First-principles data

1. Chevrel-phase Mo6LaSe8: DFT-r2SCAN (remark: the magnetic order is undecided) net magnetic moment μ 0.05 μB/atom
2. TaCu3Te2Se2 (space group F-43m), temperature: 900, doping: 19: a constant relaxation time in r2SCAN with spin-orbit coupling thermopower at n = 10¹⁹ cm⁻³ and T = 900 K within the constant scattering time approximation -533 uV/K, CRTA Seebeck coefficient α at nh = 10¹⁹ cm⁻³ and T = 900 K 479 uV/K
3. MoS2 (space group P6_3/mmc): full matrix elements in PBEsol, on HSE06's bands hole mobility μh (full matrix elements) 670 cm2/V·s
4. TiTe5 (space group Cmcm): vdW-DF-cx cell volume per atom 30.7 Å³ per atom
5. Hg3MoO4 (space group C2/c): derived from perturbation theory for the dielectric response (r2SCAN) in-plane birefringence 1.112
6. ZnCdS2 (space group R3m): HSE06+D3 calculated direct band gap 2.52 eV, mass density 4.61 g cm⁻³, energy relative to the most stable decomposition products 31 meV/atom
7. Ge4S5 (space group Cmcm): r2SCAN+D4 calculated EP at the smallest direct gap 1.48 eV
8. In3ScLiRbTe6 (space group R3m), spin-orbit: if heavy: the Boltzmann equation for a metal (on r2SCAN's electron-phonon coupling, with PBEsol's spin-orbit correction) intrinsic (phonon-limited) resistivity ρe-ph at room temperature (r²SCAN plus SOC correction, if any) 72.22 μΩ·cm, ρph(300 K) along the best-conducting direction (r2SCAN, SOC-corrected where applicable) 48.67 μΩ·cm, ratio of worst-direction to best-direction resistivity in r2SCAN, after any SOC correction 45.57, electron λ_mfp (300 K, r2SCAN, any SOC correction applied) 9.7 nm, τ_Drude (300 K, r2SCAN, SOC-corrected where applicable) 10.2 fs, electrical resistivity of a square nanowire 8 nm wide at room temperature (r2SCAN, with any SOC correction) 73.1 μΩ·cm
9. Rh2LaB2 (space group Fddd): DFT-r2SCAN mass density 8.06 g cm⁻³, energy relative to the most stable decomposition products -9 meV/atom, cohesive energy Ec 6.20 eV per atom, DOS(EF) 0.38 per eV per atom
10. MoB4 (space group R-3m): r2SCAN+rVV10 formation energy -0.23 eV per atom
11. NbGe2 (space group I4/mmm), NSP calculation: DFT-r2SCAN cell volume per atom 16.3 Å³ per atom
12. W4GeSi7 (space group P4mm): DFT-r2SCAN spin polarization of the current (negative for minority spin) 0.00 %, minimum plasma energy ħω_p over all directions 2.60 eV, free-carrier plasma frequency along the direction where it is highest 2.85 eV, ρλ product 52.5 10⁻¹⁶ Ω m², (ρλ)_min (best transport axis) 47.2 10⁻¹⁶ Ω m², worst-axis ρλ product 55.6 10⁻¹⁶ Ω m²